DFT results

r²SCAN predicts that LiP3Si2 [Cc] has a formation energy of -0.37 eV per atom.

r²SCAN gives F22GeIn3Lu3 [R-3] a formation energy of -3.41 eV per atom.

r2SCAN+rVV10 gives AuBaP [P63/mmc] a formation energy of -1.04 eV per atom.

PBEsol gives Be3Cu2P [R-3m] a formation energy of 0.09 eV per atom.

PBEsol gives Ni3P [R3] a formation energy of -0.41 eV per atom. Measurements on Ni3P (I-4) find a formation enthalpy of -200.2 kJ/mol (298 K, relative to white phosphorus).

r2SCAN+rVV10 gives PbBr2 [Pnnm] a formation energy of -1.01 eV per atom. Measurements on PbBr2 (Pnma) find a formation enthalpy of -277.4 kJ/mol (298 K).

r²SCAN predicts that NaPd [P63/mmc] has a formation energy of 0.19 eV per atom.

HSE06 gives Ba2O6PdTi [Fm-3m] a formation energy of -2.29 eV per atom.

r²SCAN gives CdF6Na2Zn [P21/c] a formation energy of -2.69 eV per atom.

r²SCAN predicts that AlNbO6Sr2 [Fm-3m] has a formation energy of -3.29 eV per atom.

r2SCAN+rVV10 gives RbAgAu2Se2 [C2/m] a formation energy of -0.46 eV per atom.

r²SCAN predicts that NiAs-type IrSb has a formation energy of -0.23 eV per atom.

PBE predicts that BrScSi [P-3m1] has a formation energy of -1.06 eV per atom.

r²SCAN predicts that BaNb2O6 [R3m] has a formation energy of -3.09 eV per atom.

r2SCAN+rVV10 gives α-BLiO2 a formation energy of -2.57 eV per atom. As measured, it has a formation enthalpy of -246.7 kcal/mol (298 K).

r2SCAN+rVV10 predicts that H2OSi2 [Cm] has a formation energy of -0.58 eV per atom.